Crystal  Space group  Functional  Remark  Result
Rb2LaBiTe3S  Pm  DFT-PBEsol  -  longitudinal wave velocity of the polycrystalline aggregate 3.011 km/s; shear sound speed (polycrystalline) 1.687 km/s; Debye temperature Θ_D from the average sound velocity 168.8 K
CaMgSn  P4/nmm  v2-sregTM  -  mean density of states in a window of roughly ±0.2 eV centred on E_F 0.144 states/eV per atom
La₆InPb₃  Pmm2  DFT-r2SCAN  doubtful: it relaxed to a cell whose proportions differ from the given one's by over 8%  volume per atom 34.5 Å^3/atom
PtAu₂Cu₄  I4/mmm  DFT-r2SCAN  -  formation energy per atom -0.02 eV per atom